Calculations on TaW3C2 (P6_3/mmc, #194) (under an applied pressure of 4 GPa) with DFT-PBEsol yield a length of lattice vector a of 2.990 Å, a unit-cell parameter c of 19.48 Å, a D_calc of 16.65 g/cm³, a mean nearest-neighbour (NN) spacing of 2.245 Å, a minimum first-shell coordination distance d_min of C of 2.089 Å and a largest C–ligand distance in the first coordination shell of 2.166 Å. Calculations on Ge3Si7 (Cm, #8) ([010] axis strained uniaxially by -0.8%) with DFT-PBE yield a length of lattice vector a of 20.43 Å, a b of 3.900 Å, a unit-cell parameter c of 5.566 Å, a D_calc of 3.227 g/cm³, a mean nearest-neighbour (NN) spacing of 2.386 Å and a minimum first-shell coordination distance d_min of Ge of 2.417 Å. Calculations on InGa4As2Sb3 (R3m) (+2% biaxial strain in the (0001) plane) with DFT-PBEsol yield a length of lattice vector a of 4.345 Å, a unit-cell parameter c of 51.65 Å, a D_calc of 5.363 g/cm³, a mean nearest-neighbour (NN) spacing of 2.568 Å, a minimum first-shell coordination distance d_min of In of 2.653 Å and a largest In–ligand distance in the first coordination shell of 2.825 Å. With DFT-PBE, we obtain for Ga2NAs (P3m1, #156) a length of lattice vector a of 3.629 Å, a unit-cell parameter c of 6.099 Å, a D_calc of 5.451 g/cm³ and a mean nearest-neighbour (NN) spacing of 2.118 Å.